Simulation summary

[r²SCAN+rVV10] Be-alloyed rock-salt MgO containing 3 Be in place of Mg per 16 formula units, one quasi-random cell, stress-free, space group P1 (remark: not checked against measurements): effective coordination number of Be = 2.9, maximum displacement d_max of Be from its ideal site = 0.76 angstrom, maximum displacement d_max of O from its ideal site = 0.23 angstrom
[r²SCAN+rVV10] rock-salt MgO with 5 Be for Mg in 16 formula units, lowest arrangement found, stress-free, space group P1 (remark: not checked against measurements; the rock-salt cell is probably only metastable): effective coordination number of Be = 3, maximum displacement d_max of Be from its ideal site = 1.12 angstrom, maximum displacement d_max of O from its ideal site = 0.27 angstrom
[r²SCAN+rVV10] Be-alloyed rock-salt MgO containing 1 Be in place of Mg per 16 formula units, (111) film at +1% biaxial strain, space group Cm (remark: not checked against measurements): effective coordination number of Be = 3, maximum displacement d_max of Be from its ideal site = 0.64 angstrom, maximum displacement d_max of O from its ideal site = 0.15 angstrom
[r²SCAN+rVV10] beryllium-doped Hf0.5Zr0.5O2 in the polar Pca2_1 phase, Be on 9.38% of cation sites with compensating V_O on 4.69% of O sites, stress-free, one quasi-random Zr15Hf14Be3O61 cell: effective coordination number of Be = 3.3, average bond distance of Be to its bonded neighbors = 1.628 angstrom, effective coordination number of Hf = 6.5, average bond distance of Hf to its bonded neighbors = 2.116 angstrom, effective coordination number of Zr = 6.5, average bond distance of Zr to its bonded neighbors = 2.132 angstrom